monoclinic C9H5CrFO3 in P21/c by r2SCAN+rVV10 → number of 2p electrons per oxygen atom in filled states 4.5, centroid of the occupied O 2p PDOS (E_VBM = 0) -5.97 eV, number of 2p electrons per fluorine atom in filled states 5.3, centroid of the occupied F 2p PDOS (E_VBM = 0) -6.75 eV
rhombohedral KBaYB2O6 in R3m by r2SCAN shifted to the HSE06 gap → static refractive index n(0) 1.72, optical dielectric constant 2.97, refractive index at a wavelength of 589 nm 1.74, birefringence Δn at long wavelengths 0.058, 589 nm birefringence 0.061, V_d 58